Calculated properties

Q: What does HSE06 give for In2Ga2As3P (space group C2, #5)?
A: The ΔEf is -0.40 eV/atom.

Q: What does LDA give for Mo5Pt3 (space group Cmmm, #65) (remark: doubtful: it includes the strain energy of another functional's geometry)?
A: The ΔEf is -0.21 eV/atom.

Task: estimate the r²SCAN+rVV10 result for AuAl4Si (space group P4/mmm, #123).
Answer: ΔEf -0.17 eV/atom

Q: What does PBEsol give for V2Ga (space group I4/mmm, #139)?
A: The ΔEf is -0.23 eV/atom.